{"compound": "tetragonal GaHf2Sb3", "space_group": "P-4m2", "method": "a learned potential, quasi-harmonic to first order, on a structure that the potential relaxed and DFT didn't", "linear thermal expansion coefficient αc at 300 K calculated with a machine learning interatomic potential [ppm/K]": 7.2}